ZrC (space group Fm-3m), dissolved Cd, rich limits set by the pure elements or spontaneous vacancies, ignoring other compounds by PBEsol on r2SCAN geometries (remark: the same calculation in r2SCAN missed its lab check) → equilibrium Ea for C-vacancy-assisted diffusion from the ground-state site, Zr-rich 3.15 eV, activation energy for C-vacancy-mediated diffusion at equilibrium under C-rich conditions, referenced to the most stable site 4.11 eV